Calculated properties

chromium vanadium oxide (CrV₃O₆) [No. 160], lattice parameters set to TiV₃O₆ values by PBEsol+U (remark: doubtful) -> density of states within about 0.2 eV of the Fermi level 0.488 states/eV per atom
gamma-TiH [No. 131] by rev-vdW-DF2 -> density of states within about 0.2 eV of the Fermi level 0.598 states/eV per atom, mean Fermi velocity 2.466 10⁵ m/s
Ti2ZnSn [Pmmm], at 3 GPa by GGA-PBE -> density of states within about 0.2 eV of the Fermi level 0.739 states/eV per atom, mean Fermi velocity 3.303 10⁵ m/s
europium barium titanium oxide (EuBaTi₂O₆) [No. 123] by GGA-PBEsol (remark: doubtful) -> density of states within about 0.2 eV of the Fermi level 0.663 states/eV per atom, spin polarisation near the Fermi level 71.66 %